Computed values

antipolar orthorhombic (Pbca) Hf0.5Zr0.5O2 (clamped to the polar phase's (001) plane at +2% biaxial strain, in its own lowest orientation, one quasi-random Hf16Zr16O64 cell) was studied in r2SCAN+rVV10, where its volume per cation site equals 33.96 Å³ and its mean in-plane stress (positive if tensile) equals 7.7 GPa.

Within rev-vdW-DF2, the reaction Cu(P(CH3)3)(acac)* → Cu(acac)* + P(CH3)3* on Al-terminated θ-CuAl2(001) (acac: acetylacetonate) (remark: this method missed its lab check; a bond is so stretched that an adsorbate may be little more than its pieces; the barrier may be far too high, as the path may not begin at the reactant's lowest pose) is found to have an activation barrier from the adsorbed reactant of 0.67 eV.

Within PBE0-D3(BJ)//ωB97X-D3(BJ), gaseous Rh(NMe2)⁺ (quartet, cation of: (dimethylamido)rhodium) (remark: the doublet is spin-contaminated, so the true gap may differ much; a ground state's spin is unsure) is found to have an electronic energy of the doublet relative to the quartet of 0.14 eV.

Within optB88-vdW//rev-vdW-DF2, the reaction MoH2Cp2* → MoH2(Cp)* + (Cp)* on Mo(110) precovered with 11.4 O per nm² (1.75 nm² cell) (remark: the same calculation in rev-vdW-DF2 missed its lab check on clean surfaces' barriers; the layer has a lower arrangement that the search missed; the barrier may be far too high, as the path may not begin at the reactant's lowest pose) is found to have an activation barrier from the adsorbed reactant of 1.73 eV and an energy of the transition state relative to the gas-phase reactant of -0.10 eV.

Interstitial oxygen paired with interstitial oxygen in bixbyite indium oxide (charge +1, spin 1/2, about C1 symmetry, nucleus: In with 6 O at 2.11 to 2.24 Å, 4.63 Å from the atom with the most spin) was studied in r2SCAN on HSE06 geometries, where its quadrupole coupling eQVzz/h of ¹¹⁵In equals 138 MHz and its net spin on the atom (in its Voronoi cell) equals 0.000 electrons.

Within r2SCAN ΔSCF on r2SCAN+rVV10 geometries, a surface O atom (bonded to H and 2 La, and to Hf of the adsorbate; level with the adsorbate-free surface's top heavy atom) beside the adsorbed product of the step O-H* + O-Hf(NEtMe)3* → (O)2Hf(NEtMe)2* + HNEtMe (earlier: Hf(NEtMe)4 binds at O-H and loses NEtMe as HNEtMe) on (0001) face of hexagonal-phase La2O3 after hydroxylation, with OH at an areal density of 10.0 nm⁻² (adsorbate coverage of 0.83 per nm²) (remark: its lab check passed, but had no case like this; one of several forms of this termination; the surface is metastable, as it has a lower form; the substrate's O line converged slowly; the product may have lower forms; a little less sure, as it converged slowly) is found to have a core-level O 1s binding-energy shift (relative to the substrate's own line) of 2.84 eV and a final-state (screening) part of the O 1s shift (relative to the substrate's own line) of 1.36 eV.

Within r2SCAN ΔSCF on r2SCAN+rVV10 geometries, a surface Ru atom (bonded to 9 Ru, and to As of the adsorbate; 0.1 Å above the adsorbate-free surface's top heavy atom) beside intact adsorbed AsH3 on bare Ru(0001) (coverage 0.99 per nm²) (remark: its lab check passed, but had no case like this; at best metastable, as a reacted form is lower) is found to have a core-level Ru 3d5/2 binding energy (from the Fermi level, calibrated to one measured line) of 279.73 eV, a core-level Ru 3d5/2 binding-energy shift (relative to the substrate's own line) of -0.27 eV, an initial-state part of the Ru 3d5/2 shift (relative to the substrate's own line) of -0.30 eV and a final-state (screening) part of the Ru 3d5/2 shift (relative to the substrate's own line) of 0.03 eV.

The reaction O-H* + Hf(MeCp)2Me(OMe) → O-Hf(MeCp)2Me* + MeOH (Hf(MeCp)2Me(OMe) = methoxo(methyl)bis(methylcyclopentadienyl)hafnium) on amorphous TiO2 surface bearing 4.1 OH groups per nm² (slab cell with a surface area of 1.46 nm²) was studied in optB88-vdW//r2SCAN+rVV10 (remark: r2SCAN+rVV10 missed its lab check on barriers; one patch of a glass that a learned potential made), where its activation barrier (from the adsorbed state) equals 0.44 eV and its transition-state energy (relative to the separated reactants) equals -1.24 eV.

Cl trapped at a vacancy of Al in NiAl [Pm-3m] (Cl next to 8 Ni and 5 Al, including the vacancy's formation, Cl taken from HCl with release of H2, removed Al referred to the pure element) was studied in DFT (r2SCAN) (remark: not checked against measurements), where its solution energy (without zero-point energy) equals 5.08 eV and its solution energy (with zero-point energy) equals 5.06 eV.

Within HSE06 on r2SCAN+rVV10 geometries, rock salt-type GaN:Li,Nb (8.33% Li, 8.33% Nb, relative to all cations) (σ = 0, single SQS configuration, Ga40Li4Nb4N48) (remark: the same calculation in r2SCAN+rVV10 missed its lab check) is found to have an energy relative to the wurtzite phase of 601.4 meV per formula unit.

Within DFT (r2SCAN), a Zn atom (bonded to 4 O; 3.23 Å from the defect) at interstitial H (charge -1; as H on metal; nearest metals Zn at 1.7 Å, Zn at 1.7 Å, Zn at 2.6 Å, In at 3.0 Å and Zn at 3.1 Å) in amorphous In-Zn oxide (In:Zn = 1:3) (remark: such values missed their lab check; a learned potential made the glass; usually not the lowest form at this charge; includes a lasting rearrangement of the glass) is found to have a quadrupole coupling C_Q of ⁶⁷Zn of 21.0 MHz and a field-gradient asymmetry η of 0.74.

the reaction cyclo[C(CH2CH3)(SiH2)CHCHCHCH]* → (EtCp)* + SiH2* on Si-terminated NiSi2(111) was studied in optB88-vdW//rev-vdW-DF2 (remark: not checked against measurements), where its reaction energy (each species adsorbed separately) equals -0.04 eV.

Within r2SCAN+rVV10, the etch step CCl4(g) → CCl3 (near the surface, with no covalent bond to it) + Cl (on 1 Hf), where the CCl3 is held as a cation (CCl4 breaking its C-Cl bond) on clean surface of amorphous HfO2 (A = 1.19 nm² per surface cell) (remark: one patch of a glass that a learned potential made) is found to have a zero-point correction to the activation barrier (from the adsorbed state) of -0.01 eV, a zero-point correction to the transition-state energy (relative to the separated reactants) of 0.01 eV, a zero-point correction to the adsorption energy before reaction of 0.02 eV and a zero-point correction to the reaction energy (from the separated reactants to the product) of 0.03 eV.

an unsupported (001) nanosheet comprising 6 cationic layers of m-ZrO2 (P21/c) (exchange of one O for 2 F on both faces, 1 per face per 27 Å² cell) was studied in PBEsol on r2SCAN+rVV10 geometries (remark: not checked against measurements), where its surface energy (mean of both faces, relative to the crystal and free HF and H2O at 0 K) equals 0.0 J/m2, its energy relative to the bulk monoclinic (P21/c) phase and free HF and H2O at 0 K equals -5.7 meV per cation, its energy change from the bare film (per O replaced by 2 F, taking up HF and giving off H2O, negative if favorable) equals -2.626 eV and its magnitude of the difference between its faces' vacuum levels equals 0.00 eV.

An H atom (neighbours Ga at 1.60 Å (which has 3 O), Zn at 1.92 Å (3 O); nearest O at 2.68 and 2.74 Å) at an O vacancy holding two H (charge +1; as two H on metals; the missing O was bonded to 2 Ga and 2 Zn; nearest metals Ga at 2.2 Å, Zn at 2.4 Å, Ga at 2.4 Å, Zn at 2.6 Å and Ga at 3.6 Å) in amorphous Ga-Zn oxide (Ga:Zn = 2:1) was studied in LAK on r2SCAN geometries (remark: a learned potential made the glass; this form is never the stable one in HSE06), where its net s spin on the atom (in its PAW sphere) equals 0.000 electrons.

the decomposition of SiH2Cl2* to SiHCl2* + H* over silicon-terminated C54 TiSi2(111) with additional preadsorbed silicon (8.8 atoms/nm²) (lateral cell area: 1.36 nm²) was studied in harmonic transition-state theory on optB88-vdW//rev-vdW-DF2 (remark: the same calculation in rev-vdW-DF2 missed its lab check on clean surfaces' barriers), where its log10 of the forward rate constant in s⁻¹ (200 °C) equals 2.5, its log10 of the forward rate constant in s⁻¹ (300 °C) equals 4.2, its log10 of the forward rate constant in s⁻¹ (400 °C) equals 5.4, its log10 of the backward rate constant in s⁻¹ (300 °C, per site at unit coverages) equals 0.6 and its log10 of the reaction probability per collision from the gas (300 °C) equals -7.8.

AlCl2/Ir(111) was studied in rev-vdW-DF2, where its shortest bond from adsorbate Al to surface Ir equals 2.49 Å, its shortest bond from adsorbate Cl to surface Ir equals 2.49 Å and its longest Al-Cl bond length within the adsorbate equals 2.27 Å.

An O atom (neighbours In at 2.12 Å (which has 5 O), In at 2.16 Å (5 O), In at 2.27 Å (5 O), In at 2.34 Å (4 O); 3.14 Å from the defect) at an O vacancy holding one H (charge -1; as H on metal; the missing O was bonded to 4 In; nearest metals Ga at 1.6 Å, In at 2.2 Å, In at 2.3 Å, In at 2.6 Å and In at 3.7 Å) in In-Ga-O in the amorphous phase (In:Ga at. ratio 3:1) was studied in r2SCAN ΔSCF (remark: not checked against measurements; a learned potential made the glass; it may ionize in a larger cell; metals trap two of the electrons, and in HSE06 such forms are almost never as stable as charge +1; without the cell's charged background, about 0.2 eV higher per unit of positive charge), where its core-level O 1s binding-energy shift (relative to its element's mean in the defect-free film) equals 0.08 eV.

the reaction SiBr* → Br* + Si* on Si-terminated HfSi(210) (axes b < c < a) was studied in harmonic transition-state theory on optB88-vdW//rev-vdW-DF2 (remark: the same calculation in rev-vdW-DF2 missed its lab check on barriers), where its log10 of the forward rate constant in s⁻¹ (200 °C) equals 11.4, its log10 of the forward rate constant in s⁻¹ (300 °C) equals 11.6, its log10 of the forward rate constant in s⁻¹ (400 °C) equals 11.8 and its log10 of the backward rate constant in s⁻¹ (300 °C, per site at unit coverages) equals 7.8.

Within harmonic transition-state theory on r2SCAN+rVV10//rev-vdW-DF2, CH2C(O)CHC(C)O* → CHC(O)CHC(C)O* + H* on Rh(211) (remark: the same calculation in rev-vdW-DF2 missed its lab check on barriers; the slab's lower magnetic state isn't used) is found to have a log10 of the forward rate constant in s⁻¹ (200 °C) of 5.4, a log10 of the forward rate constant in s⁻¹ (300 °C) of 6.7, a log10 of the forward rate constant in s⁻¹ (400 °C) of 7.7 and a log10 of the backward rate constant in s⁻¹ (300 °C, per site at unit coverages) of 6.3.

Within rev-vdW-DF2, gaseous W(C7H7O2)(allyl)(CO)2 (C7H7O2 has SMILES COC([O-])=C1C=CC=C1) (from the crystal with space group C2/c, 4 formula units per primitive cell, hypothetical packing copied from the Mo analogue) is found to have a dipole moment of 4.06 D and a mean W-C bond length of 2.261 Å.

CCl2Br⁻(g) → CCl2(g) + Br⁻(g) was studied in ωB97M-V//ωB97X-D3(BJ) (remark: not checked against measurements), where its dissociation energy at 0 K equals 0.98 eV.

the C_S + V_S pair on opposite faces of a free-standing 2H-MoS2 monolayer was studied in hybrid DFT (HSE06) (remark: such sites, shapes and spins missed their lab check), where its net spin moment (charge -1) equals 1 μB, its distance from the C atom to its nearest neighbour, Mo (charge -1) equals 1.95 Å and its Bader charge of the C atom (charge -1) equals -1.17 e.

the reaction Al(C2H5)2(Cp)* → Al(C2H5)(Cp)* + C2H5* on Al/Rh-terminated RhAl(110) was studied in RPBE//rev-vdW-DF2, where its activation barrier from the adsorbed reactant equals 0.24 eV and its energy of the transition state relative to the gas-phase reactant equals -0.22 eV.